[HSE06] Rb₂PbIn₂O₆ (C2/m, #12): calculated band gap = 3.07 eV
[r²SCAN] Sr₃Ni₂In₃ (Cmcm, #63): Sr-4d N(E_F) per eV per Sr atom = 0.35, Ni-3d N(E_F) per eV per Ni atom = 0.49, In-5s N(E_F) per eV per In atom = 0.036, In-5p N(E_F) per eV per In atom = 0.58